RbIO3 (space group No. 160) was studied in r²SCAN, where its highest polar longitudinal frequency equals 807 cm-1.
La2Mo2O9 (lanthanum molybdenum oxide) (space group No. 1) was studied in r²SCAN, where its highest polar longitudinal frequency equals 964 cm-1.
V2O5 (vanadium oxide) (space group No. 63) was studied in r2SCAN and r2SCAN+rVV10, where its highest polar longitudinal frequency equals 1123 cm-1.
Within r2SCAN+U and PBEsol+U, CuMn2(PO4)3 (space group No. 2) is found to have a highest polar longitudinal frequency of 1246 cm-1.